When the band of the rock of CH3 bonded to Ga (the higher in wavenumber of 2 such; 2 modes per cell) at the reacting site before the step O-GaMe2* + H2O → O-GaMe(OH)* + CH4 (earlier: GaMe3 binds at O-H and loses Me as CH4) on a-InGaZnO4 (6.9 OH/nm²) (cell covering 1.2 square nanometres) is calculated with rev-vdW-DF2 (remark: not checked against measurements; one small patch, and a learned potential made the glass), the infrared intensity (per cell, field normal to the surface) is 26 km/mol.

We ran DFT (PBEsol) on the band of the Si-O stretch of OH bonded to Si (mixed with the motion of the slab's own bonds; the lower in wavenumber of 2 such; 4 modes per cell) at the reacting site before the step O-H* + SiMe3(NEt2) → O-SiMe2(NEt2)* + CH4 on a-SiO2 (4.1 OH/nm²) (cell covering 1.5 square nanometres) (remark: not checked against measurements; one small patch, and a learned potential made the glass; rough, from few k-points) and found that its infrared intensity (per cell, summed over both in-plane directions) is 580 km/mol.

When the band of the symmetric N-H stretch of weakly hydrogen-bonded NH2 bonded to Si (3 modes per cell) at the reacting site before the step N-H* + Ru(EtCp)(dmpd) → N-Ru(EtCp)* + Hdmpd (dmpd = 2,4-dimethylpentadienyl) on (0001)-oriented β-Si3N4 with 6.0 NH2 and 6.0 NH surface species per nm² (cell covering 1.5 square nanometres) is calculated with DFT (PBEsol) (remark: not checked against measurements; rough, from few k-points), the infrared intensity (per cell, summed over both in-plane directions) is 740 km/mol.

We ran DFT (PBEsol) on the band of the Hf-Cl stretch of Cl bonded to Hf (3 modes per cell) at the reacting site before the step O-H* + O-HfCl3* → (O)2HfCl2* + HCl (earlier: HfCl4 binds at O-H and loses Cl as HCl) on 2×1-reconstructed (100) face of silicon with each row consisting of identically oriented OH–Si–Si–H dimers (cell covering 1.2 square nanometres) (remark: not checked against measurements; rough, from few k-points) and found that its infrared intensity (per cell, summed over both in-plane directions) is 390 km/mol.